Simulation summary

Experimentally, GaAs (F-43m) has a longitudinal speed of sound of 5.2 km/s (293 K), a transverse speed of sound of 3.35 km/s (single crystal, 300 K, piezoelectrically active shear mode) and a Debye temperature of 344 K (cubic). optB86b-vdW gives gallium arsenide a longitudinal sound speed of 4.81 km s⁻¹, a S-wave velocity VS of 2.83 km s⁻¹ and a T_Debye of 325 K.